Compound & Space group & System & Theory & Remark & Surface energy [J m-2] \\
\hline
RbLiGeF6 & P312 & (11-20) surface, 10.4 Å film & r²SCAN & - & 0.7 \\
AgAu & #164 & (10-11) surface, 9.6 Å thick layer & GGA-PBEsol & - & 1.1 \\
BaF4H2O2Te & #31 & (100) surface, 4.1 Å thick layer & rMS-RPBEl & doubtful: it includes the strain energy of another functional's geometry & 0.1 \\
HfZrCTe & P-3m1 & (11-20) surface, 8.7 Å film & HSE & doubtful: it includes the strain energy of another functional's geometry & 1.7 \\